DFT results

Cs3MoO3 in R-3, element: Mo
functional: DFT (r2SCAN)
mean screening shift of Mo 3d5/2: 1.08 eV